{"compound": "CeO2", "system": "(111) film, about 9 Å thick", "method": "DFT-PBEsol", "VBM depth below vacuum [eV]": 6.3}